- Sc4SnC2Se (space group P-6m2), (11-20) surface, 3.4 Å film: r2SCAN surface energy σ 1.18 J/m²
- SnNbHf (space group I4/mmm), (001) facet, film thickness 22.7 Å: LDA (remark: doubtful: it includes the strain energy of another functional's geometry) surface energy σ 1.30 J/m²
- Y2IrSi (space group Amm2), (010) surface, 10.3 Å film: optB88-vdW (remark: doubtful: it includes the strain energy of another functional's geometry) surface energy σ 1.63 J/m²
- PdNiZnIn (space group F-43m), (110) surface, 6.5 Å film: HSE06 (remark: doubtful: it includes the strain energy of another functional's geometry) surface energy σ 1.09 J/m²